a regular C-C bond near the interface of SiO2 on the polar faces of 4H-SiC (model 4), 1.1 Å into the 4H-SiC from interface 1, the Si face, (0001), of 4H-SiC against SiO2, total charge 0, reaction: C-C + H2 → C-H + H-C
functional: RPBE + transition-state theory with a kT/h prefactor
remark: one path at one site in one model; not checked against measurements
decadic logarithm of the forward rate constant in 1/s, corrected for zero-point energy, at 125 °C: -33.1
decadic logarithm of the forward rate constant in 1/s, corrected for zero-point energy, at 400 °C: -14.1
log10 of the ZPE-corrected reverse rate constant in s⁻¹ at 125 °C: -25.0
log10 of the ZPE-corrected reverse rate constant in s⁻¹ at 400 °C: -9.3

a-In–Ga–Zn–O with cation ratio In:Ga:Zn = 4:2:3, In atom (with a share of the trapped electrons; neighbours O at 2.09, 2.21, 2.23, 2.35 and 2.44 Å; nearest metal In at 2.84 Å; 2.16 Å from the defect) at an O vacancy (charge 0; the missing O was bonded to 2 In and 2 Zn; nearest metals In at 1.7 Å, In at 2.2 Å, Zn at 2.2 Å, Zn at 2.6 Å and In at 3.4 Å)
functional: LAK ΔSCF on r2SCAN geometries
remark: not checked against measurements; a learned potential made the glass
In 3d XPS binding energy shift vs. the mean over In atoms in the defect-free film: -0.22 eV

wurtzite Al0.67Sc0.33N with Ga on 8.33% of the cation sites, (0001) film at -2% biaxial strain, one quasi-random Al28Sc16Ga4N48 cell
functional: GGA-PBEsol
remark: not checked against measurements
static k value perpendicular to the c-axis at fixed strain: 9.96
static dielectric constant along c at fixed strain: 12.46

baddeleyite-type HfO2, Bi_Hf defect, total magnetic moment 1 μB for q = 0 and 0 μB for q = -1
functional: DD-r2SCAN
remark: one charge is never the lowest (negative U); the host also self-traps holes; such barriers missed their lab check, and real ones can be far lower
classical barrier to hole trapping by the defect in charge state -1, from configuration-coordinate curves: 0.73 eV
ΔEb for h⁺ capture (Marcus), initial charge state -1: 0.52 eV

a-In–Ga–Zn–O with cation ratio In:Ga:Zn = 3:1:2, Zn atom (bonded to 6 O; 3.61 Å from the defect) at an O vacancy holding one H (charge +1; as H on metal; the missing O was bonded to 3 In; nearest metals In at 2.1 Å, In at 2.2 Å, In at 2.6 Å, Zn at 3.3 Å and Zn at 3.5 Å)
functional: r²SCAN
remark: not checked against measurements; a learned potential made the glass; without the cell's charged background, about 0.2 eV higher per unit of positive charge; with the core hole its sign may differ
Zn 1s XPS binding energy shift (initial-state approximation) referenced to the mean of all Zn sites in the defect-free film: -0.04 eV
Zn 1s BE shift (initial state only, same atom, defective minus pristine): -0.11 eV

hydrogen-passivated (2×1) reconstruction of the silicon (001) surface, outside the reaction site, reaction SiH2Cl2(g) → SiH2Cl* + Cl* (dissociative adsorption) at neighbouring atoms of two dimers in one row (bare Si and bare Si), surface cell area 2.36 nm²
functional: r2SCAN+rVV10
remark: not checked against measurements
adsorption energy before reaction (negative if bound): -0.37 eV
energy change on going from the separated reactants to the product: -2.52 eV

amorphous MoO3 with 4.1 OH per nm² (a model of molybdenum's native oxide) versus amorphous Si3N4 with 4.3 NH2 and 4.3 NH per nm², initial uptake of MoF6 with no inhibitor, precursor pressure of 10 Pa
functional: transition-state theory on r2SCAN+rVV10 (no better than guessing on published processes)
remark: this method missed its lab check on sticking probabilities; first steps on ideal surfaces, not a film's selectivity; one patch of a glass that a learned potential made; the limits are for a further step that takes 1 s or no time; the slab has a lower form; this approach missed its lab check on selectivity; uptake on oxidised Mo is rough
lower limit of log10 of the uptake rate on oxidized Mo over that on Si3N4 at 250 °C: -10.3
lower limit of log10 of the uptake rate on oxidized Mo over that on Si3N4 at 400 °C: -8.0
lower limit of log10 of the uptake rate on oxidized Mo over that on Si3N4 at 550 °C: -6.3
upper limit of log10 of the uptake rate on oxidized Mo over that on Si3N4 at 250 °C: -3.1
upper limit of log10 of the uptake rate on oxidized Mo over that on Si3N4 at 400 °C: -2.2
upper limit of log10 of the uptake rate on oxidized Mo over that on Si3N4 at 550 °C: -1.4

the reaction Al(CH3CH(CH2)CH3)2(EtCp)* → Al(CH3CH(CH2)CH3)(EtCp)* + CH3CH(CH2)CH3* on Al/Co-terminated CoAl(110)
functional: RPBE//rev-vdW-DF2
remark: the program warned about an electronic state
activation energy from the adsorbed reactant: 0.26 eV
apparent activation energy relative to the gas-phase reactant: -0.06 eV